Calculated properties

At the RPBE level, monoclinic ordered Ge$_{0.75}$Sn$_{0.125}$Si$_{0.125}$ (Pm) shows an alloy formation enthalpy from the Pmn21 parent compounds Ge$_{3}$Si and Ge$_{3}$Sn of 22.71 meV atom⁻¹.